A Cl atom (in Cl2Ga; bonded to Ga) of reacted GaCl3 (split into Cl2Ga (on Ni and Si) and Cl (on Si)) on bare NiSi (010) substrate (Pnma axes, b < a, c) (adsorbed at a surface density of 0.89 × 10¹⁴ per cm²) was studied in r²SCAN ΔSCF on r²SCAN+rVV10 geometries (remark: its lab check passed, but had no case like this; the thin slab distorts; the surface is metastable, as it has a lower form; other products may be lower), where its Cl 2p3/2 BE (vs. EF, one-point calibration to experiment) equals 197.79 eV.
A Cl atom (bonded to 3 Ru of the surface) of reacted ClF3 (split into Cl (on Ru) and 3 × F (on Ru)) on bare Ru(0001) surface (adsorbed at a surface density of 0.99 × 10¹⁴ per cm²) was studied in RPBE ΔSCF on r²SCAN+rVV10 geometries (remark: its lab check passed, but had no case like this; other products may be lower), where its Cl 2p3/2 BE (vs. EF, one-point calibration to experiment) equals 198.95 eV.
A surface Cl atom (bonded to 3 Hf; 1.0 Å below the surface's top heavy atom; one of 3 alike) of chlorinated monoclinic HfO2(-111), with 2.3 terminal Cl and 6.9 bridging Cl per nm² was studied in PBEsol ΔSCF on r²SCAN+rVV10 geometries (remark: its lab check passed, but had no case like this), where its vacuum-referenced Cl 2p3/2 core-level binding energy calibrated against one experimental peak equals 206.04 eV.
A Cl atom (bonded to Si, and to Ru of the surface; one of 2 alike) of intact adsorbed SiMeCl3 on bare, unpassivated (110) RuAl (adsorbed at a surface density of 1.00 × 10¹⁴ per cm²) was studied in r²SCAN ΔSCF on r²SCAN+rVV10 geometries (remark: its lab check passed, but had no case like this; at best metastable, as a reacted form is lower), where its Cl 2p3/2 BE (vs. EF, one-point calibration to experiment) equals 200.53 eV.
A Cl atom (bonded to Cl) of intact adsorbed Cl2 on (111) surface of iridium with 25% of its fcc hollows occupied by oxygen in a 2×2 superstructure (adsorbed at a surface density of 0.98 × 10¹⁴ per cm²) was studied in RPBE ΔSCF on r²SCAN+rVV10 geometries (remark: at best metastable, as a reacted form is lower), where its Cl 2p3/2 BE (vs. EF, one-point calibration to experiment) equals 196.12 eV.
Within PBEsol ΔSCF on r²SCAN+rVV10 geometries, a Cl atom (in AlCl; bonded to Al) of reacted AlCl3 (split into AlCl (on Co) and 2 × Cl (on Co)) on bare Co(0001) surface (adsorbed at a surface density of 1.19 × 10¹⁴ per cm²) (remark: its lab check passed, but had no case like this; other products may be lower) is found to have a Cl 2p3/2 BE (vs. EF, one-point calibration to experiment) of 198.90 eV.
Within RPBE ΔSCF on r²SCAN+rVV10 geometries, a Cl atom (in Cl3Zr; bonded to Zr, and to Si of the surface; one of 2 alike) of reacted ZrCl4 (split into Cl3Zr (on Co and Si) and Cl (on Co and Si)) on clean Si-Co-Si trilayer-terminated CoSi₂(111) (adsorbed at a surface density of 0.91 × 10¹⁴ per cm²) (remark: its lab check passed, but had no case like this; other products may be lower) is found to have a Cl 2p3/2 BE (vs. EF, one-point calibration to experiment) of 198.77 eV.
Within r²SCAN ΔSCF on r²SCAN+rVV10 geometries, a Cl atom (bonded to 3 W of the surface) of reacted AlMe2Cl (split into C2H6Al (on W) and Cl (on W)) on bare W(110) surface (adsorbed at a surface density of 0.88 × 10¹⁴ per cm²) (remark: its lab check passed, but had no case like this; other products may be lower) is found to have a Cl 2p3/2 BE (vs. EF, one-point calibration to experiment) of 199.65 eV.
A Cl atom (bonded to Mo, and to Ti of the surface; one of 2 alike) of intact adsorbed MoO2Cl2 on bare C54-TiSi2(001) (coverage 0.64 per nm²) was studied in r²SCAN ΔSCF on r²SCAN+rVV10 geometries (remark: its lab check passed, but had no case like this; the thin slab distorts; the surface is metastable, as it has a lower form; partly dissociated, with a bond stretched by over 18%; at best metastable, as a reacted form is lower), where its Cl 2p3/2 BE (vs. EF, one-point calibration to experiment) equals 198.61 eV.
A Cl atom (bonded to Zr; Cl-Zr 2.34 Å; one of 2 alike) of intact adsorbed ZrCl4 on amorphous SiO2 with 4.1 Si-CH3 per nm² (coverage 0.69 per nm²) was studied in r²SCAN ΔSCF on r²SCAN+rVV10 geometries (remark: its lab check passed, but had no case like this; one small patch, and a learned potential made the glass; at best metastable, as a reacted form is lower), where its EB(Cl 2p3/2) (adsorbate-free surface E_vac = 0, calibrated to one experimental line) equals 203.66 eV.
Within RPBE ΔSCF on r²SCAN+rVV10 geometries, a Cl atom (bonded to Mo) of intact adsorbed MoCl5 on bare Mo(110) surface (adsorbed at a surface density of 0.89 × 10¹⁴ per cm²) (remark: its lab check passed, but had no case like this; may be in another magnetic state; at best metastable, as a reacted form is lower; a charge-transfer final state, so the main line may lie higher) is found to have a Cl 2p3/2 BE (vs. EF, one-point calibration to experiment) of 197.09 eV.
A Cl atom (bonded to Zr; accepting an H bond from O; Cl-Zr 2.59 Å; one of 3 alike) of intact adsorbed ZrCl4 on amorphous InGaZnO₄ with 6.9 OH groups/nm² (adsorbed at a surface density of 0.86 × 10¹⁴ per cm²) was studied in HSE06 ΔSCF on r²SCAN+rVV10 geometries (remark: its lab check passed, but had no case like this; one small patch, and a learned potential made the glass; the surface is metastable, as it has a lower form; a bond of the surface opens), where its EB(Cl 2p3/2) (adsorbate-free surface E_vac = 0, calibrated to one experimental line) equals 202.67 eV.